Within r²SCAN+U, CuVO3 (P-1) is found to have a bulk elastic modulus of 76 GPa. A (1 1 0)-oriented surface of KInS2 (C2/c) (against: water) was studied in HSE06, as a correction to r²SCAN+rVV10 (remark: a learned potential puts a cut that couldn't be used 0.09 J/m² lower), where its ionization energy (HSE06) equals 6.22 eV and its E_vac − E_C (HSE06) equals 2.90 eV. RhPdAuIn2 (Cmmm) was studied in r²SCAN+rVV10, where its E_compound − E_competing phases equals 59 meV atom⁻¹ and its total DOS at the Fermi energy equals 0.38 per eV per atom. Within r²SCAN+rVV10, the (110) surface of Ag3ScIn2Te6 (I-42d) (slab: large) is found to have an adsorption energy of CO calculated with this run's functional of -0.79 eV. Within r²SCAN+rVV10, neutral V(I) in CaCoSc2SbI4 (R3m) (I-rich) is found to have a formation enthalpy of 3.3 eV. Within r2SCAN, a (1 0 0)-oriented surface of HfTi5N4 (C2/m) is found to have an energy of hydrogen adsorption with the regularized-restored SCAN (r²SCAN) functional of -0.99 eV, a r²SCAN adsorption energy of OH of -1.89 eV and an atomic hydrogen adsorption energy minus OH adsorption energy from the r²SCAN meta-GGA of 0.91 eV. Mg12TiV5O18 (C2/m) was studied in r²SCAN+U, where its bulk elastic modulus equals 171 GPa. Within r2SCAN, KZr30Ge6Si2N10Te4 (P2/m) is found to have a formation energy of -1.3 eV per atom. ScNbGe (P4/nmm) was studied in r2SCAN, where its magnetic moment per atom equals 0.2 μB per atom. Pt2Sc2O7 (C2/c) was studied in r2SCAN, where its volume equals 12 Å³/atom. K4ZnO3 (Cc) was studied in r2SCAN, where its volume equals 20 Å³/atom. Within r2SCAN, Zr4CAs (Cmc21) is found to have a shear modulus μ of 58 GPa and an E of 150 GPa. Within r2SCAN, the (110) surface of BeScB3O7 (C2221) is found to have an ionization potential (IP) of 6.6 eV. Pb2LuTaO6 (R3) was studied in r²SCAN+rVV10, where its density equals 10.19 g/cm^3, its E_compound − E_competing phases equals 10 meV atom⁻¹ and its cohesive energy E_c equals 6.27 eV per atom. Sc7Ni3Zn2 (C2/m) was studied in r2SCAN, where its volume equals 18 Å³/atom. K4Li4Mo3Se7 (Fm-3m) was studied in HSE06, where its calculated energy band gap equals 1.4 eV.